The reaction SiH4(g) + H* → SiH3* + H2(g) (exchange with a surface group; the molecule's Si atom gives one of its own H atoms to the leaving group, and takes the surface's) at a surface Si atom on hydrogen-passivated silicon (001) 2×1 surface at −3.0% strain parallel to the surface (surface supercell of 2.22 nm²) was studied in transition-state theory on ωB97M-V//r²SCAN+rVV10 with a CCSD(T) cluster correction (remark: not checked against measurements), where its log10 of the gas-surface reaction rate in s⁻¹ per free site at a reactant gas pressure of 1 Torr and 400 °C equals -12.2, its log10 of the gas-surface reaction rate in s⁻¹ per free site at a reactant gas pressure of 1 Torr and 600 °C equals -8.1, its log10 of the gas-surface reaction rate in s⁻¹ per free site at a reactant gas pressure of 1 Torr and 800 °C equals -5.4 and its log10 of the gas-surface reaction rate in s⁻¹ per free site at a reactant gas pressure of 1 Torr and 1000 °C equals -3.5.
Within transition-state theory on ωB97M-V//r²SCAN+rVV10 with a CCSD(T) cluster correction, the etch step (*O)Si(CH3)3 + HF(g) → (*O)SiF(CH3)2 + CH4(g) (HF replacing CH3) on tetragonal α-cristobalite SiO2(101) slab covered by 2.4 OSi(CH3)3 and 2.4 OH per nm² (cell area 1.63 nm²) (remark: r2SCAN+rVV10 missed its lab check on barriers) is found to have a log10 of the rate of passing over the activation barrier in s⁻¹ per available site, gas reactant at 1 Torr, 25 °C of -22.8, a log10 of the rate of passing over the activation barrier in s⁻¹ per available site, gas reactant at 1 Torr, 250 °C of -12.0, a log10 of the rate of passing over the activation barrier in s⁻¹ per available site, gas reactant at 1 Torr, 600 °C of -6.2, a log10 of the kinetic constant in s⁻¹ for the adsorbed molecule passing over the barrier at 25 °C of -18.3, a log10 of the kinetic constant in s⁻¹ for the adsorbed molecule passing over the barrier at 250 °C of -5.4 and a log10 of the kinetic constant in s⁻¹ for the adsorbed molecule passing over the barrier at 600 °C of 1.5.
The etch step (*Ge)(*GeH)(*Si)SiH + H2O(g) → (*Ge)(*Si)SiH(OH) + *GeH2 (H2O breaking the Si-Ge dimer bond) on Si0.5Ge0.5(100) 2×1 with a single H bonded to each dimer atom (initial Si site coordination: 1 H at 1.49 Å + 1 Si at 2.36 Å + 2 Ge at 2.40/2.45 Å, A_cell = 1.22 nm²) was studied in transition-state theory on rev-vdW-DF2//r²SCAN+rVV10 (remark: r2SCAN+rVV10 missed its lab check on barriers; one random arrangement of the alloy), where its log10 of the rate of passing over the activation barrier in s⁻¹ per available site, gas reactant at 1 Torr, 25 °C equals -12.9, its log10 of the rate of passing over the activation barrier in s⁻¹ per available site, gas reactant at 1 Torr, 250 °C equals -6.2, its log10 of the rate of passing over the activation barrier in s⁻¹ per available site, gas reactant at 1 Torr, 600 °C equals -2.5 and its log10 of the kinetic constant in s⁻¹ for the adsorbed molecule passing over the barrier at 25 °C equals -5.6.
Within transition-state theory on HSE06-D3(BJ)//r²SCAN+rVV10 with a ωB97M-V cluster correction, the etch step H(g) → H (on its neighbour Ge), with the surface's Ge-Ge parted (the first reaction of H• near the Ge-Ge back bond of (*Ge)2(*GeCl)GeCl) on Ge(100)-(2×1), with one Cl on each dimer atom (1.28 nm² cell) (remark: r2SCAN+rVV10 missed its lab check on barriers; a lower path may exist; another bond may react more easily; semilocal DFT tends to lower or remove radicals' barriers; the saddle may be that of another motion) is found to have a log10 of the rate of passing over the activation barrier in s⁻¹ per available site, gas reactant at 1 Torr, 25 °C of 4.8, a log10 of the rate of passing over the activation barrier in s⁻¹ per available site, gas reactant at 1 Torr, 250 °C of 5.1 and a log10 of the rate of passing over the activation barrier in s⁻¹ per available site, gas reactant at 1 Torr, 600 °C of 5.3.
Within transition-state theory on r²SCAN+rVV10, the reaction N-HfCl3* + N2H4 → N-HfCl2(NHNH2)* + HCl (co-reactant's ligand exchange; following N-H* + HfCl4 → N-HfCl3* + HCl; the grafted Hf is bonded to one N and three NH2 of the surface) on β-phase Si3N4(0001) with surface group densities of 6.0 nm⁻² (NH2) and 6.0 nm⁻² (NH) (surface supercell of 1.50 nm²) (remark: this method missed its lab check on barriers; a higher saddle may lie on the way; the products lie above the transition state) is found to have a log10 of the gas-surface reaction rate in s⁻¹ per free site at a reactant gas pressure of 1 Torr and 100 °C of -4.7, a log10 of the gas-surface reaction rate in s⁻¹ per free site at a reactant gas pressure of 1 Torr and 200 °C of -3.6, a log10 of the gas-surface reaction rate in s⁻¹ per free site at a reactant gas pressure of 1 Torr and 300 °C of -2.9, a log10 of the gas-surface reaction rate in s⁻¹ per free site at a reactant gas pressure of 1 Torr and 400 °C of -2.4, a log10 of the rate constant in s⁻¹ from an intermediate at 100 °C of -2.1 and a log10 of the rate constant in s⁻¹ from an intermediate at 200 °C of 1.0.